SmCr₂Si₂ in I4/mmm | HSE06 (remark: doubtful: the run may have ended in a false, metastable or unconverged electronic or spin state) | total magnetic moment per atom: 1.11 μ_B/atom
In3GaSb4 in R-3m | MACE-MPA-0 (machine-learned potential) | bulk modulus: 47 GPa
TaW₆Ti in P4/mmm | PBEsol | elastic modulus C33: 443.1 GPa | elastic modulus C44: 100.7 GPa | polycrystalline Poisson's ratio ν (Hill average): 0.325 | longitudinal sound speed in the polycrystalline material: 4.946 km s⁻¹ | vt (polycrystal): 2.521 km s⁻¹ | Debye temperature from elastic wave velocities: 335.2 K
Nb4W in I4/m | WC | cell volume per atom: 17.2 Å^3/atom
HfGe in P6₃/mmc | MACE-MPA-0 (machine-learned potential) (remark: doubtful: it relaxed to a cell whose proportions differ from the given one's by over 8%) | heat of formation: -0.50 eV atom⁻¹
UAuAs₂ in P4/nmm | PBEsol | mass per unit volume: 12.69 g/cm3 | ⟨dNN⟩: 2.844 angstrom | lattice parameter a: 4.001 angstrom | c-axis length: 9.561 angstrom | average distance from the Au site to its 8 nearest neighbors: 2.829 angstrom
TaTi in P4/nmm, (100)-plane biaxial strain: +3% | HSE06 | electronic DOS in a window of about ±0.2 eV centered on the Fermi energy: 1.326 states/eV per atom | average vF: 4.426 10⁵ m/s
SrPb₂Te₃ in Immm | HSE06 | calculated lowest direct bandgap: 1.849 eV
Fe₂RuB₃ in R32 | PET-OMat-S (machine-learned potential) | heat of formation: -0.19 eV atom⁻¹
Yb₂O₂S in P3̄m1, at 3 gigapascals | r2SCAN | Debye temperature from elastic wave velocities: 405.5 K
ZrNb₂Ti₃Ge₂Si in Amm2 | r2SCAN | reflectance at 589 nm: 60.97 % | refractive index at 589 nm: 2.944 | refractive index at 193 nm: 1.948 | k (193 nm): 2.225
C₁₀H₁₀Cl₂HgN₆O₂ in P1̄, at 1 gigapascals | rVV10 | calculated band gap Eg: 2.09 eV
Pd₂Sb in Cmc2₁ | r2SCAN+SOC | cell volume per atom: 17.6 Å^3/atom
UO2H2 in R-3m | rVV10 | electron effective mass m*: 3.29 m_e
Zr₃B₂ in P4/mbm | PET-OMat-S (machine-learned potential) (remark: without LO-TO splitting) | top zone-centre optical mode: 637 cm^-1
Mg₃LiHg₂ in P4/mmm | PET-OMat-S (machine-learned potential) | cell volume per atom: 20.8 Å^3/atom
ZrTaAl in P63/mmc | PBEsol | cell volume per atom: 18.2 Å^3/atom
InAl₄P₄Sb in R3m, (0001)-plane biaxial strain: +2% | r2SCAN | cell volume per atom: 23.8 Å^3/atom
C₁₁H₁₅CuCl₂N₂O₂ in P1, in the unit cell of C₁₁H₁₅AuCl₂N₂O₂ | HSE06+D3(BJ) | calculated band gap Eg: 1.53 eV
Mn₂CuAl₂Ga in I4/mmm | PBEsol (remark: doubtful) | DOS spin polarization near EF: -25.26 %
Y₃Ni₄Ge₄ in Immm | HISS | cell volume per atom: 16.5 Å^3/atom
Au₂In in P6₃/mmc | LDA | heat of formation: -0.13 eV atom⁻¹
Pb₂ZnGe₂O₇ in P4̄2₁m, at 6 gigapascals | HSE06 | calculated lowest direct bandgap: 3.325 eV | median optical transition energy: 8.893 eV
Y₆CoBiSb in P6̄, (101̄0)-plane biaxial strain: +2% | PET-MAD-S 1.6 (machine-learned potential) | cell volume per atom: 27.8 Å^3/atom
Fr₃HBr₂ in P3̄m1, in the unit cell of Fr₃HCl₂ | HSEsol | elastic modulus C33: 21.39 GPa | elastic modulus C44: 14.09 GPa | polycrystalline Poisson's ratio ν (Hill average): 0.324 | longitudinal sound speed in the polycrystalline material: 2.054 km s⁻¹ | vt (polycrystal): 1.049 km s⁻¹ | Debye temperature from elastic wave velocities: 102.1 K
Au₂GaAsSe₄ in I4̄ | LAK | median optical transition energy: 2.518 eV
Mg₃TaAu₄ in P4/mmm, in the unit cell of Mg₃HfAu₄ | r2SCAN | ⟨dNN⟩: 2.854 angstrom | average distance from the Ta site to its 14 nearest neighbors: 3.071 angstrom
Ag₃TlHfS₄ in P4̄3m | BLYP (remark: without LO-TO splitting) | top zone-centre optical mode: 365 cm^-1
CrO in P4₂/mmc | WC | largest local magnetic moment (spin contribution): 2.979 μB
In₂TaNbO₈ in P2 | PBEsol | heat of formation: -2.40 eV atom⁻¹
Ti₃ZrRu₄ in C2/m, in the unit cell of Hf₃ZrRu₄ | HSEsol | electronic DOS in a window of about ±0.4 eV centered on the Fermi energy: 0.184 states/eV per atom
C₅H₈NO₃PTe in P2₁/c | r2SCAN+D3(BJ) (remark: doubtful) | hole effective mass (harmonic mean over directions): 5.051 m_e